DFT results

Ti2Zr (21-30) surface [P6/mmm]; r2SCAN; surface energy γ 2.05 J/m2
SnMgAg2SeS3 [Cm]; HSE06 with spin-orbit coupling where it matters, at 300 K; HSE06 hole DOS mass 1.38 mₑ
HgIn2Se3 [C2/m], neutral In vacancy; r²SCAN+rVV10; net magnetic moment of the vacancy supercell relative to the pristine supercell 0.00 μB
Ga5La3SiO14 [P3]; HSE06; computed band gap Eg 5.54 eV
Fe23Y3Gd3 [R3m]; r2SCAN; surface energy of the most stable facet and termination 1.40 J/m2
Ga3InO6 [P-1], Ga_In center; the study of a defect (r²SCAN, against HSE06's band edges, with one trapped carrier's self-interaction removed); E_form (mid-gap Fermi level, growth conditions favoring the defect) 0.00 eV
zinc-blende ZnS; NEVPT2; Co²⁺ ⁴A_2 → ⁴T_1(F) transition energy 0.856 eV; Co²⁺ ⁴T_1(P) band position 2.37 eV
Nb6Sr7O21 [R-3]; r2SCAN; ρ_calc 5.54 g/cc; decomposition energy (negative if stable) -2 meV/atom; E_coh per atom 6.44 eV atom⁻¹; electronic DOS g(EF) 0.12 per eV per atom
Zr4FeCo [I422]; r2SCAN; average formation energy E_f for a vacancy set 2.44 eV
Al3Sc2 [Fdd2]; r²SCAN+rVV10; computed band gap Eg 0.00 eV
NaGe2N3 [Cmc21]; a calculation of effective masses (r²SCAN on HSE06's structure, without spin-orbit coupling); conduction-band density of states effective mass 0.28 mₑ; hole density-of-states effective mass 8.30 mₑ; direction-averaged hole mass 2.30 mₑ; minimum energy separation to the next conduction band for states near the CBM 1.82 eV; m*e along the lightest axis 0.26 mₑ; electron effective mass in the heaviest direction 0.31 mₑ
NiCo7Si16 [Fm-3m], S_i center; r2SCAN (remark: with one Co atom pushed out of its site); relaxation volume of one S interstitial 18.2 Å3